Calculated properties

Ir$_{2}$PtNiAl$_{2}$ (space group P4mm, #99)
functional: LAK
remark: doubtful: it includes the strain energy of another functional's geometry
formation energy: -0.61 eV per atom